Calculated properties

[RPBE at r²SCAN's lattice] C (space group Fd-3m), S on C's site next to interstitial H, charge -1, Cs symmetry: hydrogen–sulfur bond distance in the defect center = 1.291 Å